[DFT-LDA] CoIr₂ (P6₃/mmc): shear modulus of elasticity = 210 GPa, E-modulus = 525 GPa
[r2SCAN+U] Mg3Ni(O2)4 (R-3): shear modulus of elasticity = 93 GPa, E-modulus = 232 GPa
[r2SCAN meta-GGA] ThAu₂Al₂ (P4/nmm): shear modulus of elasticity = 54 GPa, E-modulus = 143 GPa
[r2SCAN meta-GGA] Ac2Si2S7 (P21/c): shear modulus of elasticity = 22 GPa, E-modulus = 58 GPa
[r2SCAN meta-GGA] LiSr₂AlAs₂Se (P2/m): shear modulus of elasticity = 36 GPa, E-modulus = 87 GPa
[r2SCAN meta-GGA] Ta₂W₃Ni₄ (I4mm): shear modulus of elasticity = 109 GPa, E-modulus = 287 GPa
[GGA-PBEsol] La₂Au (Pnma): shear modulus of elasticity = 14 GPa, E-modulus = 38 GPa
[r2SCAN+rVV10] Sr₄PdO₅ (I4/m): shear modulus of elasticity = 54 GPa, E-modulus = 139 GPa
[GGA-PBEsol] CsBa₁₆O₁₆ (Cmmm): shear modulus of elasticity = 12 GPa, E-modulus = 31 GPa
[r2SCAN meta-GGA] Mo₃Au₂N₂ (P3̄m1): shear modulus of elasticity = 67 GPa, E-modulus = 183 GPa
[GGA-PBEsol] CeFe₂P₂ (I4/mmm): shear modulus of elasticity = 91 GPa, E-modulus = 222 GPa
[r2SCAN+rVV10] Li₂AgI₃ (Cmc2₁): shear modulus of elasticity = 5 GPa, E-modulus = 14 GPa
[r2SCAN meta-GGA] Ba₂Sr₄Al₃Sb₃O₁₈ (P3̄m1): shear modulus of elasticity = 87 GPa, E-modulus = 219 GPa
[r2SCAN+U] Lu₂Sn₂O₇ (Fd3̄m): shear modulus of elasticity = 105 GPa, E-modulus = 267 GPa
[r2SCAN+rVV10] Na₁₁CuSi₁₂O₁₂N₁₂ (P1): shear modulus of elasticity = 68 GPa, E-modulus = 170 GPa
[r2SCAN meta-GGA] Ti₂PbO (P6₃/mmc): shear modulus of elasticity = 42 GPa, E-modulus = 114 GPa
[r2SCAN meta-GGA] Ta₁₀C₉ (C2/m): shear modulus of elasticity = 204 GPa, E-modulus = 503 GPa; vs lab value: TaC0.90 (alloy, B1, Fm-3m): Young's modulus 477 GPa (polycrystal, 298 K, acoustic measurements)
[r2SCAN+rVV10] TlTaF₈ (Cmmm): shear modulus of elasticity = 21 GPa, E-modulus = 53 GPa
[r2SCAN meta-GGA] C54 TiSi2 (Fddd): shear modulus of elasticity = 122 GPa, E-modulus = 288 GPa; vs lab value: shear modulus 115 GPa, Young's modulus 258.9 GPa (293 K)
[r2SCAN meta-GGA] Cs₃YIr₂Te₆ (C2/m): shear modulus of elasticity = 17 GPa, E-modulus = 44 GPa
[r2SCAN meta-GGA] Sc₂Hf₃CN₄ (I4/mmm): shear modulus of elasticity = 193 GPa, E-modulus = 459 GPa
[r2SCAN+U] monoclinic NiWO₄: shear modulus of elasticity = 74.6 GPa, E-modulus = 196 GPa
[r2SCAN meta-GGA] VS (Pmmn): shear modulus of elasticity = 62 GPa, E-modulus = 151 GPa
[r2SCAN meta-GGA] Hf₄ZnN₂ (Cmcm): shear modulus of elasticity = 119 GPa, E-modulus = 297 GPa